First-principles data

Q: What does HSE give for Al2SSe2 in Imm2 (same cell size and shape as Ga2SSe2)?
A: The computed band gap E_g is 3.28 eV.

Task: estimate the DD-RSH-CAM result for Be3CdSeTe3 in R3m (on the lattice of Be3ZnSeTe3).
Answer: computed E_g (direct) 2.194 eV

Q: What does GFN1-xTB (tight binding) give for wurtzite InP in P63mc (+1.5% uniaxial strain along [1-100], other dimensions held)?
A: The strain-induced change in total energy is 1.858 meV atom⁻¹ and the axial stress under uniaxial loading (tensile positive) is 1.496 GPa.

Q: What does GGA-PBEsol give for AuVS2 in R-3m?
A: The B_0 is 116 GPa.